Calculated properties

r2SCAN+rVV10 predicts that amorphous Sn45Ga38In17 oxide (remark: a learned potential made the glass) has a density of 6.191 g/cm^3, a modulus of elasticity in tension of 127.302 GPa, an average coordination number of the cations of 5.349, a mean bond distance of 2.027 angstrom and a formation energy E_f of -1.845 eV per atom.